Simulation summary

According to PBEsol, tetragonal Al1 Mo4 (I4/m, #87) has a volume of 15 A^3/atom.
At the HSE06 level, monoclinic O2 Ru2 S4 Sr1 (C2, #5) (biaxially strained by +2% in the (001) plane) shows a density of states N(E) averaged over approximately EF ± 0.2 eV of 0.161 states/eV per atom.
At the HSE03 level, BeS (P-3m1) (remark: doubtful: it includes the strain energy of another functional's geometry) shows an energy relative to wurtzite of 109.7 meV/atom.
At the HSE06 level, pyrite-type SnO₂ (Pa3̄, #205) (sheared by +0.75% between the [110] and [001] axes) shows a mean NN distance of 2.074 Å, a shortest Sn nearest-neighbour distance of 2.071 Å and a maximum first-shell bond length around tin of 2.084 Å.
According to PBEsol, orthorhombic Bi1 Sb3 Ti2 (Fmm2, #42) has a density of states N(E) averaged over approximately EF ± 0.4 eV of 0.472 states/eV per atom.
At the PBEsol level, hexagonal Ag1 Al2 Au1 Ti2 (P6̄m2, #187) shows an E_form of -0.4 eV per atom.
At the rev-vdW-DF2 level, BaScPd2Ga2 (P-3m1) shows an E_form of -0.8 eV per atom.
According to PET-MAD-S 1.6 (machine-learned potential), orthorhombic Cd1 Hg1 Mg2 S2 Se2 (Pmm2, #25) (biaxially strained by +3% in the (010) plane) has an E_strained − E_unstrained of 12.30 meV/atom and an avg. in-plane stress (+ = tension) of 2.559 GPa.
According to r²SCAN, monoclinic As2 O7 Zn2 (C2/c, #15) has a static εr of 9.
At the HSE06 level, tetragonal Mg1 Se4 Sn2 Zn1 (P4̄2m, #111) shows a computed energy band gap of 0.5 eV.
At the AM05 level, cubic Cr1 Ga1 Ru2 (Fm3̄m, #225) (remark: without LO-TO splitting) shows a highest-frequency Γ mode without LO–TO splitting of 243 cm-1.
At the HSE06 level, trigonal Cl6 Ge1 Rb1 Sc1 (P312, #149) (-2.25% (101̄0) biaxial strain, out-of-plane dimension fixed) shows a lowest ω_opt(Γ) (< 0 if imaginary) of 12.14 cm-1.
At the HSE06 level, orthorhombic C2 Pb1 Si5 (Amm2, #38) shows a computed energy band gap of 0.0 eV.
At the OFR2 level, trigonal Ag2 La1 Sb2 Sr1 (P3̄m1, #164) shows a density of states N(E) averaged over approximately EF ± 0.2 eV of 0.375 states/eV per atom.
According to r²SCAN, GaAlN2 (I-42d) (-0.75% biaxial strain in the (001) plane) has an E_strained − E_unstrained of 1.182 meV/atom and an avg. in-plane stress (+ = tension) of -2.178 GPa.
According to LDA, trigonal Ge3 S1 Se1 Te4 (P3m1, #156) has a density of states N(E) averaged over approximately EF ± 0.2 eV of 0.670 states/eV per atom.
According to PBEsol, trigonal Cs6 O1 Te2 (P3̄m1, #164) has a volume of 41 A^3/atom.
At the LDA level, monoclinic K1 Na2 O1 P1 S3 (Cm, #8) (biaxially strained by +4.5% in the (001) plane) shows a computed minimum direct band gap of 3.045 eV.
At the PBEsol level, Ni2Ga2Pb (P-3m1) shows a lowest ω_opt(Γ) (< 0 if imaginary) of 77.34 cm-1.
At the PBEsol level, tetragonal Ba2 Ir1 O4 (I4/mmm, #139) (-0.5% uniaxial strain parallel to [110]) shows a lowest ω_opt(Γ) (< 0 if imaginary) of 93.86 cm-1.
At the PBEsol+U level, cubic Ag3 Li1 S4 Ti1 (P4̄3m, #215) shows a mean clamped-ion dielectric constant of 6.064, an orientationally averaged refractive index in the long-wavelength limit of 2.463 and a linear birefringence (e-ray index minus o-ray index) of 0.000.
According to PET-OMat-S (machine-learned potential), monoclinic Mg3 N6 Nb1 Ta2 (C2/m, #12) has a transverse wave speed cT in a polycrystalline solid of 4.059 km/s and a ΘD (elastic) of 609.4 K.
According to SOGGA11, MgSc2ZrO (P4/mmm) has a density of states N(E) averaged over approximately EF ± 0.4 eV of 0.666 states/eV per atom.
At the r²SCAN level, tetragonal Fe1 In1 Mn2 (P4/mmm, #123) (remark: doubtful: it relaxed to a cell whose proportions differ from the given one's by over 8%) shows a density of states N(E) averaged over approximately EF ± 0.2 eV of 0.633 states/eV per atom, a Fermi-surface average of vF of 4.374 10⁵ m/s, a spin polarisation in the vicinity of the Fermi level of -39.96 %, a G_VRH of 52.83 GPa, a VRH Young's modulus of 129.6 GPa and a c11 of 119.2 GPa.
According to TPSS, monoclinic C1 Si1 (C2/m, #12) (-1.2% uniaxial strain parallel to [100]) has an E_strained − E_unstrained of 2.027 meV/atom and a uniaxial stress (tension positive) of -4.876 GPa.
According to r²SCAN, NbFePt2 (P4/mmm) (on the lattice of NbZnPt2) (remark: without LO-TO splitting) has a highest-frequency Γ mode without LO–TO splitting of 166 cm-1.
At the PET-MAD-S 1.6 (machine-learned potential) level, orthorhombic As1 In4 P3 (Amm2, #38) shows a volume of 26 A^3/atom.
At the r²SCAN level, tetragonal Al4 Ru1 Y5 (P4/mmm, #123) shows a density of states N(E) averaged over approximately EF ± 0.2 eV of 0.323 states/eV per atom.
According to r²SCAN, SrHg3F8 (Pm-3m) has a crystal density of 7.864 g/cm3, a mean NN distance of 2.426 Å, a cell parameter a of 5.622 Å, an average distance between Sr and its 8 nearest neighbours of 2.472 Å and an average distance between Hg and its 8 nearest neighbours of 2.422 Å.
According to r²SCAN, monoclinic Ba1 Cd1 Cl2 O2 Pb1 (Cm, #8) (at the lattice parameters of SrPbCdO₂Cl₂) has a lowest ω_opt(Γ) (< 0 if imaginary) of 61.39 cm-1, a mean clamped-ion dielectric constant of 4.045 and an orientationally averaged refractive index in the long-wavelength limit of 2.011.
According to r²SCAN+SOC, B2 RuAl (biaxially strained by -0.75% in the (110) plane) has a density of states N(E) averaged over approximately EF ± 0.2 eV of 0.737 states/eV per atom and a Fermi-surface average of vF of 5.815 10⁵ m/s.
At the r²SCAN level, MgPd2Sn (Fm-3m) shows a density of states N(E) averaged over approximately EF ± 0.2 eV of 0.332 states/eV per atom and a Fermi-surface average of vF of 10.32 10⁵ m/s.